Simulation summary

formula, space group, case, functional, remark, result
bare Cu(100), -, "C atom (in C2H6N; bonded to 3 H and N; one of 2 alike) of reacted Sn(NMe2)4 (split into C6H18N3Sn (on Cu) and C2H6N (on Cu)), coverage 0.99 per nm²", PBEsol ΔSCF on r2SCAN+rVV10 geometries, "its lab check passed, but had no case like this; other products may be lower", "EB(C 1s) (EF = 0, calibrated to one experimental line) 284.76 eV"
gaseous WF6(PMe3), -, name: hexafluoro(trimethylphosphine)tungsten, G0W0@ωB97X-D3(BJ)//ωB97X-D3(BJ), not checked against measurements, "binding energy of the occupied level numbered 1 from the HOMO, degenerate sets counted once 10.6 eV; binding energy of the occupied level numbered 2 from the HOMO, degenerate sets counted once 13.1 eV; binding energy of the occupied level numbered 3 from the HOMO, degenerate sets counted once 13.2 eV; binding energy of the occupied level numbered 4 from the HOMO, degenerate sets counted once 13.2 eV; binding energy of the occupied level numbered 5 from the HOMO, degenerate sets counted once 13.5 eV; binding energy of the occupied level numbered 6 from the HOMO, degenerate sets counted once 13.8 eV"
Mo, Im-3m, "Mn-C pair (Mn on Mo's site and interstitial C), 108-site supercell, 2.13 Å apart, sharing 4 host neighbours, C beside 5 Mo", r2SCAN meta-GGA, "the functionals find different magnetic states; this functional magnetizes the host in some of these cells, perhaps spuriously", μ(Mn) 3.42 μ_B; μ(C) 0.03 μ_B
bare Ir(111), -, "band of the antisymmetric N-H stretch of NH2 bonded to two Ir (2 modes per cell) at the reacting site after the step N2H4 → NH2* + NH2* (N2H4 dissociates at its N-N bond), 1.0 nm² cell", r2SCAN+rVV10, the product may have lower forms, mean internuclear distance r of the bonds taking part in the stretch 1.016 Å; Cartesian IFC between the bonded atoms in the bond direction 40.2 eV/Å²
"O adatom on Si-precovered (15.8 per nm²), Si-terminated PtSi(011) (axes b < a < c)", -, supercell area of 1.58 nm², r2SCAN+rVV10//rev-vdW-DF2, the same calculation in rev-vdW-DF2 missed its lab check on clean surfaces; the search may have missed a lower arrangement of the layer, "formation energy (reference species: H₂O(g), H₂(g)) -1.16 eV"
gaseous Te(NH2)2, -, name: diamidotellurium, G0W0@ωB97X-D3(BJ)//ωB97X-D3(BJ), -, "binding energy of the occupied level numbered 1 from the HOMO, degenerate sets counted once 8.1 eV"
"interfacial Si dangling bond (O₂Si back-bonds) at the Si(001)/SiO₂ interface, structural model 2", -, "0.9 Å into the amorphous SiO2 from interface 1, total charge 0, reaction: Si-F → bare Si + F in a nearby bond", RPBE, "one path at one site in one model; a route with other bond changes is lower; more than one step, with one saddle converged; not checked against measurements", "Ea,fwd 3.16 eV"
hydroxylated m-ZrO₂(1̄11) at a bridging OH coverage of 4.5 nm⁻², -, "surface Zr atom (bonded to 6 O; 1.4 Å below the adsorbate-free surface's top heavy atom) beside intact adsorbed acetone, at a coverage of 0.75/nm²", HSE06 ΔSCF on r2SCAN+rVV10 geometries, "its lab check passed, but had no case like this; its calibration, in a metal, may not carry over; a bond of the surface opens; less sure for a transition metal in a compound", binding energy Eb of the zirconium 3d5/2 level with respect to the vacuum level of the surface without adsorbates (calibrated to one measured line) 186.54 eV
α-Al₂O₃, "R3̄c, No. 167", "(V(O) + Zn(Al)) complex, lowest formation energy configuration for each q", HSE06 hybrid DFT, not checked against measurements, "change in defect formation energy at -1.5% volumetric strain under hydrostatic deformation, charge state -1, Fermi level at the VBM 67 meV; change in defect formation energy at +1.5% volumetric strain under hydrostatic deformation, charge state -1, Fermi level at the VBM -76 meV; ΔE_form (-2% biaxial strain, (001) plane, q = -1, EF at VBM) 30 meV; ΔE_form (+2% biaxial strain, (001) plane, q = -1, EF at VBM) -307 meV; formation energy at -1% strain under [100] uniaxial stress relative to the unstrained crystal, charge state -1, energetically most favourable orientation, Fermi level at the valence band maximum -28 meV; formation energy at +1% strain under [100] uniaxial stress relative to the unstrained crystal, charge state -1, energetically most favourable orientation, Fermi level at the valence band maximum -83 meV"
Zn on W's site in amorphous Ru46W28N26, -, mean over sites, r2SCAN meta-GGA, a learned potential made the glass, Bader partial charge of zinc 0.62 e; Zn Bader volume 11.2 Å³; magnetic moment per Zn atom 0 μ_B; dNN of Zn 2.09 Å
Ge₄Se₃S, "P1̄, No. 2", "Wᵢ, alloy with ordered site occupancies", r2SCAN+rVV10, the spin is unsure; a lower state may be missing, unpaired electron number in the q = +4 state 2; unpaired electron number in the q = +3 state 3; unpaired electron number in the q = +2 state 2; unpaired electron number in the q = +1 state 1; unpaired electron number in the q = -2 state 0.0; unpaired electron number in the q = -3 state 1
formation of ScBr₂* and Br* from ScBr₃* on the Al/Sc-terminated Al₃Sc(111) slab with CH₃CH(CH₂)CH₃ preadsorbed at a surface density of 3.4 nm⁻², -, supercell area of 1.16 nm², harmonic transition-state theory on optB88-vdW//rev-vdW-DF2, "the same calculation in rev-vdW-DF2 missed its lab check on clean surfaces' barriers; the layer rearranges into a higher form than its reference, and a lower one may exist; the barrier may be too high, as the path starts above the reactants' lowest state; the saddle has no imaginary mode on a rigid slab; may be too fast, as any rise to the separated fragments isn't counted", log10 of the forward rate constant in s⁻¹ at 200 °C 5.9; log10 of the forward rate constant in s⁻¹ at 300 °C 7.1; log10 of the forward rate constant in s⁻¹ at 400 °C 7.8
(101̄0) face of α-quartz SiO₂ carrying 7.6 vicinal silanol groups per nm², -, "etch step (*O)3Si(OH) + H2O(g) → (*O)2Si(OH)2 + *OH (H2O breaking the Si-O back bond), cell area 1.31 nm²", transition-state theory on rev-vdW-DF2//r2SCAN+rVV10, r2SCAN+rVV10 missed its lab check on barriers, decadic logarithm of the barrier-crossing frequency per vacant site in s⁻¹ from the gas at 1 Torr and 25 °C -21.1; decadic logarithm of the barrier-crossing frequency per vacant site in s⁻¹ from the gas at 1 Torr and 250 °C -11.3; decadic logarithm of the barrier-crossing frequency per vacant site in s⁻¹ from the gas at 1 Torr and 600 °C -6.0; log₁₀ of the surface reaction rate constant k (s⁻¹) from the adsorbed state at 25 °C -19.6; log₁₀ of the surface reaction rate constant k (s⁻¹) from the adsorbed state at 250 °C -5.9; log₁₀ of the surface reaction rate constant k (s⁻¹) from the adsorbed state at 600 °C 1.4
reaction (MeCp)* → cyclo[C(CH₂)CHCHCHCH]* + H* on Rh(100), -, -, harmonic transition-state theory on rev-vdW-DF2, this method missed its lab check on barriers, "log10 of the forward rate constant in s⁻¹ at 200 °C 10.0; log10 of the forward rate constant in s⁻¹ at 300 °C 10.4; log10 of the forward rate constant in s⁻¹ at 400 °C 10.7; common logarithm of the rate constant of the back reaction in s⁻¹ per site, at 300 °C and unit coverages 7.0"
O-atom transfer Ir(CH₂CHCH₂)(CO)₂(g) + N₂O(g) → IrO(CH₂CHCH₂)(CO)₂(g) + N₂(g), -, -, CCSD(T)//ωB97X-D3(BJ), the same calculation in ωB97M-V missed its lab check on transition metals' reaction enthalpies, enthalpy of reaction at 298 K -84.5 kJ/mol
the gas-phase ion-pair formation e⁻ + CuCl(PMe3) → Cu(PMe3)⁺ + Cl⁻ + e⁻, -, -, CCSD(T)//ωB97X-D3(BJ), not checked against measurements, thermodynamic threshold (T = 0 K) 6.85 eV
clean GaN(101̄0) slab, -, "O atom (bonded to H and C; donating an H bond to N) of intact adsorbed hexafluoroacetylacetone (enol), at a coverage of 1.01/nm²", r2SCAN on r2SCAN+rVV10 geometries, "at best metastable, as a reacted form is lower", "ground-state QTAIM charge of O -1.23 e; Bader charge on core-ionised O, counting the hole's positive charge -0.72 e; Bader electrons gained by the adsorbate upon core-hole creation (overestimates the charge transfer) 0.34"
SiC, "P6₃mc, No. 186", "V_C at the C core of the basal-plane 90° Shockley partial, 4H polytype, Burgers vector 1/3⟨1-100⟩, line along ⟨11-20⟩, glide plane (0001), core structure: glide set, with the single-period reconstruction, one defect per 12.3 Å of line", HSE06 on r2SCAN geometries, not checked against measurements, "-1/-2 charge-state transition energy in the bulk crystal, away from the dislocation, referenced to the bulk valence band edge 2.74 eV"
ScF3(100) at its fivefold site, -, "top Sc atom (originally bonded to 5 F) carrying 1 CH3COO (the surface has 1 F fewer), 1.62 nm² cell", r2SCAN+rVV10, includes a rearrangement of the surface, "Bader partial charge on the scandium atom 2.27 e; Q_Bader(ligands, total) -0.67 e; outward shift of the Sc atom 0.06 Å; smallest bond length linking the scandium atom to the surface 2.01 Å; no. of Sc-surface bonds left 5"
Si₂N₂O, "Cmc2₁, No. 36", "Mn(Si), charge -1, spin 2, about C1 symmetry, nucleus: Mn with 1 O at 1.81 Å and 3 N at 1.87 to 1.96 Å, part of the defect and with the most spin", PBEsol on HSE06 geometries, not checked against measurements, nuclear quadrupole coupling constant of ⁵⁵Mn -26.6 MHz
polar Pca2₁ phase of HfO₂ with 6.25 cat.% Y and compensating vacancies on 1.56% of O sites, -, "(111) epitaxial film, biaxial strain of +2%, alloy modelled by one Hf₃₀Y₂O₆₃ SQS, spatially uniform switching via a tetragonal structure", r2SCAN meta-GGA, not checked against measurements; the tetragonal structure is distorted, "ferroelectric switching barrier 45.3 meV per formula unit; end-point energy difference of the switching path (final minus initial) at fixed dopant arrangement 14.0 meV per formula unit; ferroelectric polarization Ps along c, half of the total reversal 2P_s 41.6 μC/cm²"
cubic InP, "F4̄3m, No. 216", "(P(In) + P(In)) complex, charge 0, C1 symmetry, local vibrational mode: the 8th highest of 15 found about its light atoms, mostly of atoms other than the defect's P and P, in a phonon gap", r2SCAN meta-GGA, "its lab check passed, but had no case like this; further local modes may be missing", harmonic vibrational wavenumber 268 1/cm
Ru(0001)/a-SiO₂/Ru(0001) (+1.1 O/nm²), -, "Nb on Si's site (2.5 Å into the amorphous SiO2 from the electrode's outer plane; nearest its centre are Nb at 0.0 Å, O at 1.8 Å and O at 1.9 Å) in a stack", PBEsol on r2SCAN geometries, atoms' shifts narrowly missed their lab check; one small model of the interface, "initial-state shift in the 1s binding energy of one oxygen atom caused by the defect centered 1.8 Å away 0.91 eV; defect-induced O 1s XPS binding energy shift in the initial-state approximation for the one atom of the lower-valued of 2 types located 1.9 Å from the center of the defect 0.18 eV; defect-induced chemical shift of the oxygen 1s binding energy (initial state, one atom, higher-valued of 2 environments at 1.9 Å from the defect centre) 0.29 eV; initial-state shift in the 1s binding energy of one oxygen atom caused by the defect centered 2.0 Å away 0.74 eV; initial-state shift in the 3d binding energy of one ruthenium atom caused by the defect centered 2.8 Å away -0.13 eV; initial-state shift in the 3d binding energy of one ruthenium atom caused by the defect centered 2.9 Å away -0.13 eV"
the reaction WO2(C2H5)Cl* + H* → WO2Cl* + C2H6* on W(110), -, -, RPBE//rev-vdW-DF2, -, barrier height from the separately adsorbed reactants 1.79 eV